Ni(CH3CH(CH3)NCHCHNC(CH3)CH3) adsorbed on Ni/Si-terminated NiSi(111); rev-vdW-DF2; d_Ni–C of the adsorbed species 2.10 angstrom; d_Ni–N of the adsorbed species 2.08 angstrom